r2SCAN predicts that LiBaTlSb2 [I-4m2, No. 119] (lattice fixed to that of LiBaInSb2) has a computed energy gap of 0.00 eV.

PBEsol gives Ba2RhPd [R3m, No. 160] (uniaxially strained by +2.25% along [1-100]) a lowest ω_opt(Γ) (< 0 if imaginary) of 49.48 1/cm.

PBEsol gives Cu2CaSiS3Se [Cm, No. 8] a total (electronic + ionic) dielectric constant of 11.8.

rev-vdW-DF2 predicts that Pd6In3Tl2Ga [Cmmm, No. 65] has a density of states within about 0.4 eV of the Fermi energy of 0.348 states/eV per atom.

r2SCAN predicts that CaIn2Te4 [Cccm, No. 66] has a lowest ω_opt(Γ) (< 0 if imaginary) of 22.73 1/cm, a Tr(κL)/3 at 300 K of 0.590 W/(m·K) and a mean phonon thermal conductivity κph at 300 K, excluding phonon-isotope scattering of 0.592 W/(m·K).

DD-r²SCANH predicts that MgS [P42/mnm, No. 136] has a computed minimum direct energy gap of 5.581 eV.

r²SCAN+SOC predicts that AlB2-type MnB2 has a computed energy gap of 0.00 eV. Measurements on it find a band gap of 0 eV (a metal, no gap).

MACE-MPA-0 (machine-learned potential) predicts that AgLaCuGa2 [I-4m2, No. 119] has a formation energy per atom of -0.42 eV/atom.